According to DFT-r2SCAN, the InCuHf₂(100) surface (I4/mmm, tetragonal) (11.0 Å thick film) has a surface energy of 1.75 J m⁻².
According to HSE12s, the Mo₄W₄Ta(100) surface (I4/mmm, tetragonal) (4.7 Å thick film) (remark: doubtful: it includes the strain energy of another functional's geometry) has a surface energy of 4.45 J m⁻².
At the DFT (LDA) level, the (001) surface of Ag4Cu (C2/c) (4.6 Å film) (remark: doubtful: it includes the strain energy of another functional's geometry) shows a surface energy of 1.42 J m⁻².
At the HSE03 level, the Zr₄HfCN₄(010) surface (Imm2, orthorhombic) (4.6 Å thick film) (remark: doubtful: it includes the strain energy of another functional's geometry) shows a surface energy of 1.65 J m⁻².
At the DFT-r2SCAN level, the SnGe₇C₂(100) surface (I4̄m2, tetragonal) (3.7 Å thick film) shows a surface energy of 0.68 J m⁻².
According to SevenNet-l3i5+D3(BJ) (machine-learned potential), the Al₂Ga₂NP₃(112̄0) surface (P3m1, trigonal) (5.5 Å thick film) has a surface energy of 0.81 J m⁻².
According to PET-OMAD-S (machine-learned potential), the BiCuSF₂(110) surface (Cmcm, orthorhombic) (7.3 Å thick film) has a surface energy of 0.27 J m⁻².
According to DFT-HSE06, the Ir₂Ca₃Ge₄(010) surface (C2/m, monoclinic) (6.4 Å thick film) (remark: doubtful: it includes the strain energy of another functional's geometry) has a surface energy of 1.07 J m⁻².
According to PET-OMat-S (machine-learned potential), the In₆PtSr₂(101̄0) surface (P3̄m1, trigonal) (11.4 Å thick film) has a surface energy of 0.43 J m⁻².
At the DFT-PBEsol level, the La₅As₄Bi(110) surface (I4/mmm, tetragonal) (6.2 Å thick film) shows a surface energy of 0.59 J m⁻².
At the DFT-HSE06 level, the (110) surface of Pb2Sn2S3Se (P4mm) (11.7 Å film) shows a surface energy of 0.01 J m⁻².
According to DFT-r2SCAN, the (010) surface of Sc6Au5Ag (Cmmm) (21.5 Å film) has a surface energy of 1.20 J m⁻².
According to DFT-PBEsol, the Al₄Mo(101) surface (I4/m, tetragonal) (12.4 Å thick film) has a surface energy of 1.74 J m⁻².
According to DFT-r2SCAN, the Zr₂S₃(112̄0) surface (R3̄, rhombohedral) (12.3 Å thick film) has a surface energy of 0.83 J m⁻².
According to DFT-r2SCAN, the fergusonite lutetium niobate(110) surface (9.3 Å thick film) has a surface energy of 1.25 J m⁻².
At the DFT-r2SCAN level, the AlPd₈(001) surface (I4/mmm, tetragonal) (7.7 Å thick film) shows a surface energy of 1.75 J m⁻².
At the optPBE-vdW level, the (110) surface of Ti4CuZn (P4/mmm) (8.2 Å film) (remark: doubtful: it includes the strain energy of another functional's geometry) shows a surface energy of 2.00 J m⁻².
At the SOGGA level, the RhMg₂Sr(001) surface (Cmcm, orthorhombic) (8.0 Å thick film) shows a surface energy of 0.89 J m⁻².
According to DFT-r2SCAN, the Ni₃Pt₂(110) surface (I4/mmm, tetragonal) (3.8 Å thick film) has a surface energy of 2.23 J m⁻².
At the MACE-MPA-0 (machine-learned potential) level, the (110) surface of La2AgP2O (C2/m) (8.0 Å film) shows a surface energy of 1.04 J m⁻².
According to PET-OMat-S (machine-learned potential), the Mo₄Ta₅(100) surface (I4/mmm, tetragonal) (4.8 Å thick film) has a surface energy of 3.12 J m⁻².
At the MACE-MPA-0 (machine-learned potential) level, the Au₄LaBa(112̄0) surface (P6/mmm, hexagonal) (9.5 Å thick film) shows a surface energy of 0.63 J m⁻².
At the DFT-r2SCAN level, the Ni₆Ir₂Mn(100) surface (P1̄, triclinic) (8.6 Å thick film) (remark: not the ground state) shows a surface energy of 2.74 J m⁻².
According to DFT-r2SCAN, the Ag₂Pd₅La(100) surface (I4/mmm, tetragonal) (8.3 Å thick film) has a surface energy of 1.30 J m⁻².